Computed values

scandium aluminum chloride ScAlCl6 (R3, No. 146), 2D sheet, layer count 2 by DFT-HSE06 => CBM depth below vacuum 3.59 eV
lithium manganese fluoride LiMnF4 (P2_1/c, No. 14), (010) slab, 9.3 Å thick film by HSEsol => CBM depth below vacuum 5.18 eV
Ga2GeTe (I-42d, No. 122), (110) slab, 4.2 Å thick film by DFT-HSE06 => CBM depth below vacuum 3.70 eV
LuScS2Br2, 2D sheet by BEEF-vdW (remark: doubtful) => CBM depth below vacuum 4.72 eV